Calculated properties

Calculations on gaseous SnCl2(NEtMe) (name: dichloro(ethylmethylamido)tin) with binary-encounter-Bethe (BEB) theory on G0W0 levels//ωB97X-D3(BJ) (remark: not checked against measurements) yield a total electron-impact ionization cross section at 10 eV of 0.250 Å², a total electron-impact ionization cross section at 12 eV of 1.38 Å², a total electron-impact ionization cross section at 15 eV of 4.33 Å², a total electron-impact ionization cross section at 20 eV of 9.59 Å², a total electron-impact ionization cross section at 30 eV of 16.7 Å² and a total electron-impact ionization cross section at 50 eV of 21.9 Å².

With LAK with a full core hole on r2SCAN geometries, we obtain for the mean spectrum of 8 random O atoms in a-In–Ga–Zn–O with cation ratio In:Ga:Zn = 3:1:1 (quenched sample no. 8, free of defects, convolved with a 1 eV broadening function, energies calibrated on the observed peak of ZnO) (remark: not checked against measurements; a learned potential made the glass) a peak cross-section of the O K-edge absorption (the only peak) of 0.91 Mb.

With HSE06 on r2SCAN geometries, we obtain for an O atom (bonded to 1 Ga and 2 Zn; 3.38 Å from the defect) at an O vacancy (charge +2; the missing O was bonded to 4 Zn; nearest metals Zn at 2.4 Å, Zn at 2.5 Å, Zn at 2.7 Å, Zn at 2.8 Å and Zn at 3.2 Å) in amorphous Ga-Zn-O with Ga:Zn = 1:2 (remark: such values missed their lab check; a learned potential made the glass) a quadrupole coupling C_Q of ¹⁷O of 5.10 MHz.

Calculations on O interstitial near the interface of SiO₂ on the (0001) and (000-1) faces of 4H-SiC, model 3 (d = 4.6 Å into 4H-SiC, interface 1, 4H-SiC (0001) (Si face)/SiO₂, q = 0: bonded to 1 C + 1 Si, q = -2: bonded to 3 Si) with HSE06 hybrid DFT (remark: one site in one model) yield a net spin moment (charge state -1) of 1 μB, a length of the O atom's shortest bond, to C (charge state -1) of 1.394 Å, an intrinsic atomic orbital (IAO) charge of the O atom (charge state -1) of -0.69 e and a largest Hirshfeld spin of one atom, on Si (charge state -1) of 0.17 μB.